Calculated properties

Within PBEsol, the (010) surface plane of orthorhombic AuLa [Cmcm] (slab thickness = 22.7 Å) is found to have a mean nearest-neighbor separation of 3.096 Å, a distance between the top and bottom atomic planes of the slab of 20.08 Å and a shortest nearest-neighbor distance of 3.027 Å.

Within PBEsol, neutral Ti on the Nb site in monoclinic MoNbTiSi6 [P2] (36-atom supercell) is found to have an average outward movement of the atoms coordinating the defect site of -0.022 Å and a maximum atomic displacement in the host lattice of 0.034 Å.

Within LDA, the (100) surface plane of tetragonal Li3PS2Se2 [P-421m] (slab thickness = 12.3 Å) is found to have an E_vac − E_VBM of 5.90 eV.

Within PBE, tetragonal SnHf3O8 [I-42m] is found to have a highest zone-center phonon frequency of the computed cell of 686.7 cm^-1.

A two-dimensional structure of monoclinic In3TeSeS [Cm] (layer number N = 1) was studied in LDA (remark: doubtful: it includes the strain energy of another functional's geometry), where its heat of formation equals -0.42 eV/atom.

Within WC, the (111) surface plane of Cu3Au-type PtCu3 (slab thickness = 6.4 Å) (remark: doubtful: it includes the strain energy of another functional's geometry) is found to have a surface energy per unit area of 1.70 J/m².

Within SevenNet-0 (machine-learned potential), orthorhombic NiRuSi2 [Pmn21] is found to have a bulk modulus K of 165 GPa.

Within PBEsol, a Ti dopant on a Nb site in rhombohedral NbTaLi2O6 [R3] (1 out of 4) is found to have a net μ_spin per cell of 0.999 μB and a highest spin moment of any atom of 0.102 μB.

cubic Ga4Sb3As [P-43m] was studied in PET-OMat-S (machine-learned potential), where its GaAs–GaSb mixing energy (F-43m endmembers as reference) equals 17.49 meV atom⁻¹.

A Cd dopant on an In site (site 1 of 2) in 3R-indium monoselenide (1 out of 14) was studied in SevenNet-l3i5+D3(BJ) (machine-learned potential), where its ΔE_sub equals 0.44 eV.

Within PBEsol, a Se dopant on a N site (site 5 of 5) in triclinic Zr3HfN4 [P-1] (1 out of 16) is found to have a ΔE_sub of 4.35 eV.

The (010) surface plane of orthorhombic hafnia (HfO2) [P21212] (slab thickness = 10.3 Å) was studied in LDA, where its EA equals 2.09 eV. When HfO2 (phase not stated) is measured, the electron affinity is 2.7 eV.

Ta substituting for Mo (next to 8 Mo) in WMo3 [Cmmm] (16.7% Ta) was studied in PBE, where its density of states N(E) averaged over approximately E_F ± 0.4 eV equals 0.524 states/eV per atom.

Within r2SCAN, orthorhombic Pd2Pt4Si3 [Amm2] is found to have a density of states N(E) averaged over approximately E_F ± 0.4 eV of 0.203 states/eV per atom.

Within r2SCAN, neutral interstitial Hf in orthorhombic HfSrSb2Te2 [Pmm2] (biaxial ε_∥ = -0.75%, (100) plane in the ordered lattice's basis, cell size 24 atoms, μ_i at pure-element values) (remark: doubtful: it includes the strain energy of another functional's geometry) is found to have a formation energy E_f of 0.83 eV.

Within r²SCAN+rVV10, the (110) surface plane of tetragonal NbTaC2 [P4/mmm] (slab thickness = 4.4 Å) (remark: doubtful) is found to have a density of states N(E) averaged over approximately E_F ± 0.2 eV of 0.378 states/eV per atom.

A neutral Cu-site vacancy (site 2 of 3) in monoclinic CuSnO2 [Pm] (24-atom supercell) was studied in PBE (remark: doubtful: the average over energy may be far from the value at the Fermi level itself, and can even change the other way), where its density of states N(E) averaged over approximately E_F ± 0.4 eV equals 0.404 states/eV per atom.

Within PBE, Zn substituting for Mg (next to 1 Se and 3 Te) in Mg3SeTe2 [Imm2] (1 in 15) (remark: doubtful: it includes the strain energy of another functional's geometry) is found to have a ΔE_sub of 0.98 eV.

The (0001) surface plane of hexagonal TlMo3Te3 [P63/m] (slab thickness = 11.5 Å) was studied in PBE, where its mean nearest-neighbor separation equals 2.823 Å, its distance between the top and bottom atomic planes of the slab equals 9.453 Å and its shortest nearest-neighbor distance equals 2.475 Å.

A S dopant on a Te site in rhombohedral nickel orthotellurate (Ni3TeO6) [R3] (1 out of 4) was studied in r2SCAN (remark: not the ground state), where its net μ_spin per cell equals 24 μB and its highest spin moment of any atom equals 1.649 μB.

A sheet of MoReS2Te2 [Cm] (2 layers) was studied in PBE+rVV10L, where its density of states N(E) averaged over approximately E_F ± 0.2 eV equals 0.429 states/eV per atom.

Within PBE, the (010) surface plane of orthorhombic titanium orthosilicate (TiSiO4) [Cmmm] (slab thickness = 12.5 Å) (remark: doubtful: it includes the strain energy of another functional's geometry) is found to have a surface energy per unit area of 0.79 J/m².

Within PET-OMat-S (machine-learned potential), Al substituting for Sn in ScSnSe2I [I-4m2] (1 in 5) is found to have a ΔE_sub of 0.08 eV.

Within PBEsol, O'3-NaNiO2 [C2/m] (remark: doubtful: the average over energy may be far from the value at the Fermi level itself, and can even change the other way) is found to have a spin polarisation in the vicinity of the Fermi level of 85.42 %.